First-principles data

Compound, Space group, Method, Result
RbKSnSe2S, P-1, r2SCAN+rVV10, hole mass (at 3° from a) 1.7 m_e; hole mass (at 9° from the normal to the ab plane) 5.3 m_e; hole mass (at 2° from the normal to the ac plane) 18 m_e
C10H8Cl3NOS, "P-1, #2", r2SCAN+rVV10, "electrons per atom (filled shells, C 2p) 2.7; band centre from the valence band top (filled shells, C 2p) -5.04 eV; electrons per atom (filled shells, H 1s) 0.7; band centre from the valence band top (filled shells, H 1s) -5.60 eV; electrons per atom (filled shells, O 2p) 4.6; band centre from the valence band top (filled shells, O 2p) -3.30 eV"